| Compound | Symmetry | Case | Method | Strain energy [meV atom⁻¹] | Average in-plane stress (tensile positive) [GPa] |
|---|---|---|---|---|---|
| ordered Ge2.5Si0.5N4 | I-4 | +3% biaxial strain in the (001) plane | MACE-MPA-0+D3(BJ) (machine-learned potential) | 16.91 | 8.150 |